formula & space group & functional & result \\
\hline
CdZn2Se2Te & P3m1 & GGA-PBEsol & elastic modulus C44 16.98 GPa; ν_VRH 0.333; longitudinal acoustic velocity (polycrystalline average) 3.765 km/s; S-wave velocity of the polycrystalline material 1.882 km/s; θ_D from elastic constants 212.0 K \\
trigonal In2Mn3VC2 & P3m1 & PET-OMat-S (machine-learned potential) & elastic modulus C44 75.81 GPa; ν_VRH 0.230; longitudinal acoustic velocity (polycrystalline average) 5.496 km/s; S-wave velocity of the polycrystalline material 3.256 km/s; θ_D from elastic constants 458.3 K \\
trigonal RbCsTeSe & P3m1 & PET-OMAD-S (machine-learned potential) & elastic modulus C44 7.26 GPa; ν_VRH 0.275; longitudinal acoustic velocity (polycrystalline average) 2.358 km/s; S-wave velocity of the polycrystalline material 1.314 km/s; θ_D from elastic constants 124.3 K \\
tetragonal AlGa4CuTe8 & P-42m & PET-OMat-S (machine-learned potential) & elastic modulus C44 23.46 GPa; ν_VRH 0.245; longitudinal acoustic velocity (polycrystalline average) 3.164 km/s; S-wave velocity of the polycrystalline material 1.838 km/s; θ_D from elastic constants 192.8 K \\
LuScSe2 & R3m & PET-MAD-S 1.6 (machine-learned potential) & elastic modulus C44 66.48 GPa; ν_VRH 0.261; longitudinal acoustic velocity (polycrystalline average) 4.537 km/s; S-wave velocity of the polycrystalline material 2.582 km/s; θ_D from elastic constants 308.2 K \\
tetragonal Cd4SSe2Te & P4mm & PET-MAD-S 1.6 (machine-learned potential) & elastic modulus C44 23.15 GPa; ν_VRH 0.310; longitudinal acoustic velocity (polycrystalline average) 3.578 km/s; S-wave velocity of the polycrystalline material 1.878 km/s; θ_D from elastic constants 216.9 K \\
trigonal lithium hexafluorotitanate & P-31m & PET-MAD-S 1.6 (machine-learned potential) & elastic modulus C44 49.83 GPa; ν_VRH 0.224; longitudinal acoustic velocity (polycrystalline average) 6.131 km/s; S-wave velocity of the polycrystalline material 3.656 km/s; θ_D from elastic constants 558.7 K \\
cubic InCuPdTi & F-43m & GGA-PBEsol & elastic modulus C44 81.43 GPa; ν_VRH 0.388 \\